## interstitial O in the SiO2/Si(110) interface region, 0.3 Å into Si from interface 1, 3 Si bonds at q = +2, 2 Si bonds at q = 0
HSE results
remark: one site in one model; its depth differs with its charge
net magnetic moment (spin only) in charge state +1: 1 Bohr magnetons
O–Si bond length, the shortest bond of the O atom, in charge state +1: 1.594 angstrom
atomic charge of O in the intrinsic atomic orbital basis, charge state +1: -0.89 e
Hirshfeld spin population of the most spin-polarized atom, Si, charge state +1: 0.56 Bohr magnetons

## thermal ALD of NiSi on Ni/Si-terminated NiSi(111) from Ni(iPr-amd)2, then Si2Cl6, then H2, doses: 10 Pa for 2 s then 100 Pa for 10 s then 100 Pa for 10 s, with 5 s purges, iPr-amd: N,N'-diisopropylacetamidinate
a mean-field microkinetic model on r²SCAN+rVV10//rev-vdW-DF2 (worse than guessing on published processes) results
remark: this model missed its lab check; growth from the precursor alone may be false; the precursor already loosens a ligand as it lands; the model has no sink for the precursor's carbon, so any that stays limits growth; no growth of NiSi, with solid C favoured; that may be false, as this functional puts deposition too far uphill
net Ni growth per cycle at 200 °C: 0.00 atoms/nm²
net Si growth per cycle at 200 °C: 0.00 atoms/nm²
net Ni growth per cycle at 300 °C: 0.00 atoms/nm²
net Si growth per cycle at 300 °C: 0.00 atoms/nm²

## low-cristobalite SiO2 (101) facet terminated by single silanols at 4.9/nm², C atom (in C4H13N2Zr; bonded to 3 H and N; C-N 1.44 Å) of the adsorbed product of the step O-Zr(NMe2)3* → O-ZrH(NMe2)2* + MeN=CH2 (earlier: Zr(NMe2)4 binds at O-H and loses NMe2 as HNMe2), adsorption density 0.61 nm⁻²
r²SCAN ΔSCF on r²SCAN+rVV10 geometries results
remark: its lab check passed, but had no case like this; the product may have lower forms
C 1s binding energy (referenced to the vacuum level of the adsorbate-free surface, calibrated to one measured line): 291.44 eV

## R3m-phase InGaZnO4 doped on the Ga site at Nb/(Nb + Ga) = 25 at.% (3.1×10²¹ Nb atoms/cm³), crystal with separate Ga and Zn layers, neutral dopants in a periodic supercell, undoped r2SCAN lattice parameters, C_s site symmetry, without SOC
r²SCAN results
remark: the same calculation in HSE06 missed its lab check; another form is close in energy, and other methods may prefer it; the band is ill-defined, so it's taken as rigid; dopant states pin the Fermi level, so the carrier count is an estimate
Fermi energy measured from the top of the valence band: 3.726 eV
shift of the absorption edge to higher energy: 1.982 eV

## the gas-phase dissociation SiH2(C2H4)⁻ (rearranged) → SiH(C2H4) + H⁻
ωB97M-V//ωB97X-D3(BJ) results
remark: not checked against measurements; the ion is at best metastable
energy change on dissociation at 0 K: 2.64 eV

## β-Si3N4(0001) with 6.0 NH2 and 6.0 NH per nm², band of the N-H stretch of hydrogen-bonded NH bonded to two Si (one mode per cell) at the reacting site after the step N-H* + SiH3(NiPr2) → N-SiH3* + HNiPr2, 1.5 nm² cell
GGA-PBEsol results
remark: not checked against measurements; the product may have lower forms
per-cell infrared absorption intensity for light polarized normal to the surface: 46 km/mol

## Mo-site Al in the Mo(110)/a-Al2O3/Mo(110) junction enriched in O by 6.2 atoms/nm², 1.0 Å from the terminating plane of the electrode at interface 1, local bonding 6 Mo + 3 O, density per area 8.9×10¹³ cm⁻²
GGA-PBEsol results
remark: one site in one model
Q_Bader(Al): 1.87 e

## single Xe atom on pristine freestanding graphene
transition-state theory on r²SCAN+rVV10 results
remark: not checked against measurements; bonds of the sheet break open; rough, by a factor of ten or more; no tunnelling
log10 of the crossing frequency in s⁻¹ through a single pore from the gas at 1 bar, 25 °C: -336.8
common logarithm of the kinetic prefactor in s⁻¹ for transmission through one opening from gas at 1 bar and 25 °C: 5.0
log10 of the crossing frequency in s⁻¹ through a single pore from the gas at 1 bar, 400 °C: -146.2
common logarithm of the kinetic prefactor in s⁻¹ for transmission through one opening from gas at 1 bar and 400 °C: 5.2